ordered Mg<sub>0.25</sub>Zn<sub>0.75</sub>O in Amm2, uniaxial strain ∥ [100]: -1% / PBE / harmonic mean of the directional hole effective masses 0.612 m_e
MgSn<sub>3</sub>Cd<sub>2</sub>O<sub>6</sub> in P4mm, at 1.5 gigapascals / r2SCAN / harmonic mean of the directional hole effective masses 0.759 m_e
Li<sub>2</sub>SbPO<sub>6</sub> in R-3 / LDA / harmonic mean of the directional hole effective masses 2.106 m_e
GaB<sub>3</sub>N<sub>3</sub>P in Pmm2, at 4 gigapascals / GLLB-SC (remark: doubtful) / harmonic mean of the directional hole effective masses 0.494 m_e